{"formula": "Ta2C", "sg": "Pbcn", "measured": "Ta2C (P-3m1): formation enthalpy = -47.2 kcal/mol, or -0.682 eV/atom (298 K)", "xc": "r²SCAN", "formation energy [eV/atom]": -0.65}
{"formula": "BaMgTe2", "sg": "Pnma, #62", "xc": "r2SCAN+rVV10", "calculated band gap [eV]": 1.59}
{"formula": "SnGe7", "sg": "P-43m", "xc": "BEEF-vdW", "magnetic moment [μB/atom]": 0.00}
{"formula": "Ti2W2C3(31-1) surface", "sg": "C2/m, #12", "xc": "RPA, on RPBE's structures", "adsorption energy of CO in the RPA [eV]": -1.58}